Simulation summary

the gas-phase reaction MoOF4 + SiH4 → Mo(O)HF3 + SiH3F was studied in transition-state theory on ωB97M(2)//PBE0-D3(BJ) (remark: not checked against measurements), where its log10 of the rate per molecule in s⁻¹ under 100 Pa of the co-reactant (200 °C) equals -7.2, its log10 of the rate per molecule in s⁻¹ under 100 Pa of the co-reactant (300 °C) equals -5.4 and its log10 of the rate per molecule in s⁻¹ under 100 Pa of the co-reactant (400 °C) equals -4.1.
A Si substitutional on Al (Si_Al) in rhombohedral perovskite LAO was studied in r²SCAN, where its distance from the Si atom to its nearest neighbour, O (charge +1) equals 1.81 Å and its displacement of the Si atom from the lattice site (charge +1) equals 0.00 Å.
the gas-phase EI fragmentation SeOBr2 + e⁻ → [SeOBr]⁺ + Br + 2e⁻ was studied in PBE0-D3(BJ)//ωB97X-D3(BJ) (remark: not checked against measurements), where its thermochemical threshold energy at 0 K equals 11.16 eV.
SiH on Si-terminated t-MoSi2(112) (1.24 nm² cell) was studied in rev-vdW-DF2 (remark: not checked against measurements), where its mean formation energy per adsorbate (0.8 per nm², against SiH4(g) and H2(g)) equals -0.31 eV, its mean formation energy per adsorbate (7.3 per nm², against SiH4(g) and H2(g)) equals -0.31 eV and its mean formation energy per adsorbate (9.7 per nm², against SiH4(g) and H2(g)) equals -0.24 eV.
Co [P63/mmc] (in compression along [10-10], other stresses relaxed) was studied in RPBE (remark: not checked against measurements; the functionals may not fail in the same way), where its ideal compressive strength (first peak of the true stress) equals 16.1 GPa and its engineering compressive strain at the peak stress equals 7.4 %.
Within transition-state theory on r²SCAN+rVV10, tricarbonyl(2,3-dimethylbutadiene)ruthenium adsorbed on a full inhibitor layer of (dimethylamino)trimethylsilane (bound by SiMe3(NMe2) + H* → SiC3H9* + C2H7N; 2.8 per nm²) on a-SiO2 slab with 4.1 surface OH per nm² (1.45 nm² cell, gas at 10 Pa) (remark: not checked against measurements; one patch of a glass that a learned potential made; the slab has a lower form; with estimated vibrations) is found to have a log10 of the equilibrium fractional coverage by the intact molecule, ignoring reactions (250 °C) of -10.0.
Within r²SCAN+rVV10, an (010)-oriented 180° domain boundary in polar orthorhombic Hf0.75Zr0.25O2, space group Pca2_1 (with the tetragonal pattern kept and the polar layers in register, cations ordered with one Zr in each 12-atom cell) is found to have a mean bond length of Zr (inside a domain) of 2.159 Å, a mean bond length of Hf (inside a domain) of 2.144 Å, a mean bond length of Zr (at the wall) of 2.181 Å, a mean bond length of Hf (at the wall) of 2.159 Å, a mean bond length of Hf (at the moving wall's transition state) of 2.211 Å and a mean bond length of Zr (at the moving wall's transition state) of 2.238 Å.
gaseous RhCp(CO)(SMe2)⁺ (doublet, cation of: carbonyl(cyclopentadienyl)(dimethyl sulfide)rhodium) was studied in ωB97X-D3(BJ), where its shortest Rh-C distance (center to ligand) equals 1.927 Å, its longest Rh-C distance (center to ligand) equals 2.248 Å, its Rh-S distance equals 2.327 Å, its C-Rh-Cp angle equals 129 degrees, its C-Rh-S angle equals 96 degrees and its Cp-Rh-S angle equals 133 degrees.
Within r²SCAN+rVV10, the band of the O-H stretch of OH bonded to two Al (one mode per cell) at the reacting site after the step O-H* + SiH3(NSi2H6) → O-SiH3* + disilazane on surface-hydroxylated α-Al2O3(0001) with bridge-bonded OH at an areal density of 15.3 nm⁻² (1.4 nm² cell) (remark: not checked against measurements; the product may have lower forms) is found to have an infrared intensity (per cell, field normal to the surface) of 52 km/mol.
An O atom (bonded to 2 In, 1 Ga and 1 Zn; 3.71 Å from the defect) at interstitial H (charge +1; as a hydroxyl; nearest metals Zn at 2.6 Å, In at 2.6 Å, In at 2.7 Å, Ga at 3.4 Å and Ga at 3.4 Å) in a-InGaZnO4 model prepared by cooling at 270 K/ps was studied in HSE06 on r²SCAN geometries (remark: such values missed their lab check; a learned potential made the glass), where its quadrupole coupling C_Q of ¹⁷O equals 3.51 MHz.
the gas-phase reaction Si(OEt)4 + H2S → Si(OEt)3(SH) + EtOH was studied in transition-state theory on ωB97M(2)//PBE0-D3(BJ) (remark: not checked against measurements; the barrier from the reactants' complex may be much higher), where its log10 of the rate per molecule in s⁻¹ under 100 Pa of the co-reactant (200 °C) equals -12.6, its log10 of the rate per molecule in s⁻¹ under 100 Pa of the co-reactant (300 °C) equals -10.1 and its log10 of the rate per molecule in s⁻¹ under 100 Pa of the co-reactant (400 °C) equals -8.3.
the reaction TiF4(g) + 8 SiHCl3(g) → TiSi2(s) + 4 SiCl4(g) + 2 SiF2(g) + 8 HCl(g) was studied in ωB97M-V with measured sublimation enthalpies and rev-vdW-DF2's formation energy of the solid (remark: this method missed its lab check), where its reaction enthalpy at 298 K equals 7.19 eV.